DFT results

r2SCAN run on alpha-quartz SiO2 (P3_221), lithium-germanium pair (Li_i–Ge_Si), charge state +1 (remark: such values missed their lab check) finished: initial-state O 1s binding-energy shift from the perfect crystal (one atom 3.0 Å from the defect's centre) = 1.51 eV, initial-state O 1s binding-energy shift from the perfect crystal (one atom 3.1 Å from the defect's centre) = 1.05 eV, initial-state O 1s binding-energy shift from the perfect crystal (one atom 3.2 Å from the defect's centre) = 0.92 eV, initial-state Si 2p binding-energy shift from the perfect crystal (one atom 3.4 Å from the defect's centre) = 1.04 eV, initial-state O 1s binding-energy shift from the perfect crystal (one atom 3.4 Å from the defect's centre) = 0.93 eV, initial-state Si 2p binding-energy shift from the perfect crystal (one atom 3.6 Å from the defect's centre) = 1.25 eV